DFT results

Compound  Space group  Case  Theory  Result
Hf4Ir3Rh3  Cmme  2 + 2 superlattice  r²SCAN  formation energy -0.8 eV per atom
Mg₂Pd₃Au₃  P2₁/m  2/2 SL  PET-OMat-S (machine-learned potential)  shear modulus (Hill average) 32.81 GPa; Young's modulus (Hill average) 89.87 GPa; Poisson's ratio (Hill average) 0.370; longitudinal speed of sound in a polycrystal 3.654 km/s; transverse speed of sound in a polycrystal 1.661 km/s; elastic Debye temperature 217.9 K
CaCoAuGe₂  I-4m2  -  r²SCAN  magnetic moment 0.3 μB per atom
Cs3RbSn4Sb4  Cm  -  MACE-MPA-0 (machine-learned potential)  volume 41 Å³ per atom